Calculated properties

With r²SCAN + spin-orbit coupling, we obtain for La$_{2}$HfO$_{5}$ [C2/c] a r²SCAN bandgap including SOC of 3.80 eV.